First-principles data

compound & symmetry & theory & remark & formation enthalpy [eV/atom] \\
\hline
ordered Hf₀.₅Zr₀.₅SeTe & Cm, no. 8 & vdW-DF-cx & doubtful: it includes the strain energy of another functional's geometry & -1.14 \\